Computed values

With PBEsol, we obtain for randomly distributed Pd vacancies in hexagonal palladium silicide in #189 (3.2 per 100 lattice sites, or 5% of the Pd sites) a typical Si–Si NN distance of 3.36 Å, a typical nearest-neighbor distance from Si to Pd of 2.40 Å and a typical Pd–Pd NN distance of 2.78 Å.